CaBeSi2N4 [I-4] | SevenNet-0 (machine-learned potential) (remark: without LO-TO splitting) | top optical phonon 847 cm-1